Computed values

DFT-r2SCAN predicts that the 12 O atoms (those within 4 Å of the defect) at an O vacancy (charge +2; the missing O was bonded to 3 In and 1 Zn; nearest metals In at 2.2 Å, In at 2.3 Å, In at 2.6 Å, Zn at 2.7 Å and Ga at 3.1 Å) in amorphous InGaZnO4 (cooled at 3 K/ps) (remark: not checked against measurements; a learned potential made the glass; without the cell's charged background, about 0.2 eV higher per unit of positive charge) has a mean O 1s binding energy shift in the initial-state approximation, relative to the same atoms without the defect of 0.40 eV.